When CrFeO5Sr2 (Pmc2_1) is calculated with r²SCAN+U, the shear modulus is 70 GPa and the Young's modulus is 178 GPa.